DFT results

Formula & Space group & System & Theory & Remark & Result \\
\hline
InAl2P2As & P63mc & - & DFT (LDA) & doubtful: it includes the strain energy of another functional's geometry & formation enthalpy -0.4 eV per atom \\
VN & I41md & (110) surface, 6.6 Å film & HISS & doubtful: it includes the strain energy of another functional's geometry & surface formation energy 3.3 J/m^2 \\